Crystal; Symmetry; Case; Method; Remark; Result; experiment
half-Heusler TiPtGe; F-43m; (110) surface, 6.3 Å film; r²SCAN; -; specific surface energy 2.1 J/m^2; -
In3Se2S; Cm, No. 8; freestanding sheet, 2-layer-thick film; PBE+D3(BJ); doubtful; hole effective mass mh* harmonically averaged over directions 1.872 m0; -
ordered Sn0.5Ge0.5S2; I-4, No. 82; -; PBEsol; -; E_form -0.3 eV atom⁻¹; -
Ta2NbC3; P-3m1; -; PBEsol; -; "lattice constant a 3.144 Å; c-axis length 7.695 Å"; -
KInTe2(101) surface; I4/mcm, No. 140; 11.4 Å thick film; PBE; -; "mean NN distance 2.978 Å; vertical distance between the film's topmost and bottommost nuclei 9.827 Å; minimum distance between any two atoms 2.652 Å"; -
TiSe2; -; Sc replacing Ti in a sheet, 25% Sc-doped; GFN1-xTB (tight binding); -; density of states within about 0.4 eV of the Fermi energy 0.962 states/eV per atom; -
CdSnAs2; R-3m, No. 166; -; r²SCAN; -; "lattice constant a 3.997 Å; c-axis length 19.80 Å; density 6.928 g/cm^3; mean NN distance 2.828 Å; minimum distance between any two atoms 2.819 Å"; CdSnAs2 (chalcopyrite, I-42d): density = 5.72 g/cm³
CuPt-type GaAs0.5Sb0.5; -; -; PBEsol; -; cell volume per atom 26 Å³ per atom; -
ordered PtSi0.5Ge0.5; Pmc2_1, No. 26; -; PET-OMat-S (machine-learned potential); without LO-TO splitting; ω_max(Γ) 370 1/cm; -
InGa2P3(10-10) surface; P6_3mc, No. 186; 3.4 Å thick film; r²SCAN; -; specific surface energy 0.5 J/m^2; -
InGaAlP3; P3m1; Mg substituting for In, under +1% of biaxial strain in the (0001) plane (on the ordered crystal's own axes), 1 in 4; PBEsol; -; "lattice constant a 3.995 Å; c-axis length 9.672 Å; average of the 4 shortest interatomic distances from the doping site 2.490 Å; relative change in volume per atom 0.242 %"; -
Fe3MnPtNi(110) surface; P4mm, No. 99; 7.2 Å thick film; PBEsol; doubtful; specific surface energy 2.8 J/m^2; -
Cs2SiF6(110) surface; Fm-3m, No. 225; 6.3 Å thick film; PBEsol; -; IP 7.7 eV; -
PtPdSe4(010) surface; P2_1/c, No. 14; 8.7 Å thick film; PBEsol; -; workfunction 4.9 eV; -
CoNi2; P-3m1; (0001) surface, 18.0 Å film; r²SCAN; -; workfunction 4.8 eV; -
RuCo5Ni(010) surface; Cm, No. 8; 3.8 Å thick film; PBE; -; specific surface energy 2.4 J/m^2; -
YSc2InN4; R-3m, No. 166; -; PBEsol; -; "arithmetic mean of the Voigt and Reuss shear moduli 120.1 GPa; VRH-averaged elastic modulus E 298.1 GPa; C11 371.8 GPa; C12 109.1 GPa"; -
Mg2Pd3O8; P6_3mc, No. 186; neutral O vacancy defect (next to 3 Pd), 26 atoms/cell; PBEsol; -; "average outward movement of the atoms coordinating the defect site -0.054 Å; maximum host-atom displacement 0.059 Å"; -
K2TaNbO6; Fm-3m, No. 225; neutral Ta vacancy defect, pure-element reservoirs, 40-atom supercell; SevenNet-0 (machine-learned potential); -; formation energy E_f 17.0 eV; -
wurtzite GaP(10-10) surface; -; 6.7 Å thick film; PBE+D3(BJ); doubtful: it includes the strain energy of another functional's geometry; specific surface energy 0.9 J/m^2; GaP (F-43m): surface energy = 0.94 J/m² ((110) face, fracture energy, fracture experiments)
W2MoSi6(001) surface; C222, No. 21; 6.6 Å thick film; PET-OMat-S+D3(BJ) (machine-learned potential); -; specific surface energy 2.6 J/m^2; -
ordered WS0.5Se1.5; C2/m, No. 12; freestanding sheet, 2-layer-thick film; HSE06@PBE; -; calculated band gap 1.8 eV; -
La3Sc; Imm2, No. 44; -; r²SCAN; doubtful: it includes the strain energy of another functional's geometry; E_form 0.1 eV atom⁻¹; -
AgAl3(100) surface; C2/m, No. 12; 4.8 Å thick film; PBE+D3(BJ); doubtful: it includes the strain energy of another functional's geometry; specific surface energy 1.1 J/m^2; -
rock-salt TiC(110) surface; -; 9.2 Å thick film; PBE; -; density of states within about 0.2 eV of the Fermi energy 0.372 states/eV per atom; -
CdSnO3; R32, No. 155; -; AM05; doubtful: the gap is so narrow that the bands may be inverted; hole effective mass mh* harmonically averaged over directions 1.686 m0; -
TaIrTe4; -; freestanding sheet; PBE; -; IP 4.4 eV; -
TiMoS4; P-6m2, No. 187; -; LDA; -; density of states within about 0.4 eV of the Fermi energy 0.228 states/eV per atom; -
Ge2As2Te5; P-3m1; neutral Ge vacancy, 36-atom cell, from the pure elements; LDA; doubtful; formation energy E_f 0.4 eV; -
MgSn3O4; Pmm2, No. 25; freestanding sheet, 1-layer-thick film; LDA; -; calculated smallest valence-to-conduction band gap at the same k-point 2.707 eV; -
Ni8SnGeSi6; Amm2, No. 38; -; LDA; -; density of states within about 0.4 eV of the Fermi energy 0.321 states/eV per atom; -
ThRu2Ge2(100) surface; I4/mmm, No. 139; 8.5 Å thick film; PET-OMat-S (machine-learned potential); -; specific surface energy 1.7 J/m^2; -